DFT results

Pt10Sc2SbAs (I4/mmm) was studied in MS2 (remark: doubtful: it includes the strain energy of another functional's geometry), where its alloy formation enthalpy from the P4/mmm parent compounds ScPt5Sb and ScPt5As equals 14.44 meV/atom.